Simulation summary

one Ni atom on freestanding graphene with a single C vacancy surrounded by 3 substitutional N atoms in place of its rim atoms, in its adsorbed configuration
functional: r²SCAN+rVV10
atoms-in-molecules (AIM) charge on Ni: 1.02 e
Hirshfeld magnetic moment of Ni: 1.52 μ_B
total spin moment of the cell: 1.99 μ_B
nearest-neighbour Ni–N distance: 1.82 Å

clean NiSi(010) surface (indexed in Pnma with b as the shortest axis), surface Ni atom (bonded to H and 4 Si, and to Al of the adsorbate; 0.2 Å above the adsorbate-free surface's top heavy atom) beside reacted AlMe3 (split into C2H6Al (on Ni and Si) and CH3 (on Si)), coverage = 0.89/nm2
functional: r²SCAN on r²SCAN+rVV10 geometries
remark: the thin slab distorts; the surface is metastable, as it has a lower form; other products may be lower
ground-state Bader charge of Ni: -0.55 e
final-state partial charge on Ni from Bader analysis, including the charge of the core hole: -0.15 e

Mo (space group Im-3m), Ni on Mo's site
functional: r²SCAN
partial charge on nickel from Bader analysis: -0.45 e
Ni site moment, m(Ni): 0.0 μ_B
relaxation volume: -4.3 Å³
shortest Ni-Mo interatomic distance: 2.73 Å

bare NiAl(110), surface Ni atom (bonded to 6 Al and 4 Ni, and to Cl of the adsorbate; 0.1 Å below the adsorbate-free surface's top heavy atom) beside reacted SiMe2Cl2 (split into C2H6ClSi (on Al and Ni) and Cl (on Al and Ni)), coverage 1.08 per nm²
functional: r²SCAN on r²SCAN+rVV10 geometries
remark: other products may be lower
ground-state Bader charge of Ni: -1.34 e
final-state partial charge on Ni from Bader analysis, including the charge of the core hole: -0.59 e